AlVO₄ in P1̄, at a temperature of 600 K
functional: r²SCAN
upper cut-off frequency enclosing 50% of the integrated spectral thermal conductivity κ(ω): 69 cm^-1
upper cut-off frequency enclosing 90% of the integrated spectral thermal conductivity κ(ω): 241 cm^-1

Ag₂SiSe₃ in Cmc2₁
functional: r²SCAN and r²SCAN+rVV10
max. EO coefficient rij: 4.23 pm/V
largest EO figure of merit n³r: 89.6 pm/V
largest n³r divided by the dielectric constant along the field: 8.77 pm/V